r2SCAN predicts that Ni$_2$IrPd (R$\bar{3}$m) has a real relative permittivity (n² − k²) at 633 nm of -19 and an imaginary part of the dielectric function at 633 nm of 25.

r2SCAN predicts that Sr$_2$AuIn$_7$ (P$\bar{4}$m2) has an interband part of Im ε(ω) at a photon energy of 3 eV of 13 and an interband part of Im ε(ω) at a photon energy of 5 eV of 3.8.